{"formula": "Sn₂GeS₂Se₄", "case": "neutral missing sulfur atom (next to 2 Ge and 1 Sn) in a sheet, 27-atom cell", "xc": "PBEsol", "remark": "doubtful", "E_vac − E_CBM [eV]": 5.04}
{"formula": "hafnium disulphide", "sg": "P6₃mc", "case": "two-dimensional crystal, 4 layers", "xc": "PBE", "calculated E_g^dir [eV]": 1.948}
{"formula": "B2 LiAg(110)", "case": "8.8 Å film", "xc": "PBE", "E_vac − E_F [eV]": 3.41}
{"formula": "Li₄Zn₄As₃P", "sg": "P-43m", "case": "carbon incorporated on the phosphorus sublattice, 1 in 4", "xc": "PBE", "lattice parameter along the a axis [Å]": 5.869, "average nearest-neighbor distance at the 8-coordinate dopant site [Å]": 2.271, "atomic volume change ΔΩ/Ω_0 [%]": -2.406}
{"formula": "BiSbSeTe₂", "sg": "R3m", "case": "two-dimensional crystal, 2 layers", "xc": "HSE06", "calculated E_g^dir [eV]": 0.753}
{"formula": "Si₂GeC", "sg": "P6₃mc", "case": "nitrogen incorporated on the carbon sublattice, 1 in 8", "xc": "LDA", "density of electronic states g(E) within roughly 0.4 eV on either side of the Fermi level [states/eV per atom]": 0.215}
{"formula": "SrSnS2", "sg": "P21/c", "case": "(010) surface, 5.8 Å film", "xc": "r2SCAN", "calculated bandgap energy [eV]": 2.14}
{"formula": "InGa3Al2N6", "sg": "Pm", "case": "Sc substituting for Al (site 2 of 2), 1 in 4", "xc": "r2SCAN", "lattice parameter along the a axis [Å]": 5.611, "b lattice parameter [Å]": 3.244, "length of lattice vector c [Å]": 7.956, "average nearest-neighbor distance at the 4-coordinate dopant site [Å]": 2.068, "atomic volume change ΔΩ/Ω_0 [%]": 2.900}
{"formula": "PtPdTe₂Se₂", "sg": "Pm", "xc": "optB88-vdW", "volume per atom [A^3/atom]": 23.7}
{"formula": "Sc6YGaN8", "sg": "P-1", "xc": "SevenNet-0 (machine-learned potential)", "volume per atom [A^3/atom]": 11.8}
{"formula": "C54 titanium disilicide(001)", "case": "8.5 Å film", "xc": "PBEsol", "E_vac − E_F [eV]": 3.78, "measured": "TiSi2 (Fddd): work function = 3.95 eV"}
{"formula": "Tl₃AsSeS₂", "sg": "Cm", "xc": "PBE", "remark": "doubtful: it includes the strain energy of another functional's geometry", "Tl₃AsSe₃–Tl₃AsS₃ mixing energy (R3m endmembers as reference) [meV atom⁻¹]": 0.631}